Within transition-state theory on rev-vdW-DF2//r2SCAN+rVV10 (no better than guessing on published processes), the initial uptake of HfCl4 after the inhibitor pyridine (100 Pa; a full layer wherever it stays) on bare Cu(111) vs. a-Al2O3 (7.2 OH/nm²) (precursor partial pressure 10 Pa) (remark: this method missed its lab check on sticking probabilities; first steps on ideal surfaces, not a film's selectivity; one patch of a glass that a learned potential made; the limits are for a further step that takes 1 s or no time; the slab has a lower form; this approach missed its lab check on selectivity; uptake on Al2O3 may be too high; uptake on Cu(111) is rough) is found to have a lower bound on log10 of the ratio of uptake rates, Cu(111) to Al2O3, at 150 °C of -8.8, a lower bound on log10 of the ratio of uptake rates, Cu(111) to Al2O3, at 250 °C of -10.2, a lower bound on log10 of the ratio of uptake rates, Cu(111) to Al2O3, at 350 °C of -11.1, an upper estimate of log10 of the uptake rate on Cu(111) relative to Al2O3 at 150 °C of 0.0, an upper estimate of log10 of the uptake rate on Cu(111) relative to Al2O3 at 250 °C of 0.0 and an upper estimate of log10 of the uptake rate on Cu(111) relative to Al2O3 at 350 °C of -0.1.